Calculated properties

| Crystal | Theory | Remark | out-of-plane electronic dielectric constant of the film |
|---|---|---|---|
| Fm-3m CaF2(111)/P6_3/mmc Ti(0001) interface | r2SCAN+rVV10 | this method missed its lab check | 2.21 |
| Aea2 Si2CN4(100)/Fm-3m Pt(111) interface | r2SCAN+rVV10 | this method missed its lab check | 2.89 |
| Fd-3m La2Zr2O7(110)/P6_3/mmc Ti(0001) interface | r2SCAN+rVV10 | this method missed its lab check | 4.49 |
| Pca2_1 ZrO2(110)/Fm-3m CoSi2(110) interface | r2SCAN+rVV10 | this method missed its lab check | 5.11 |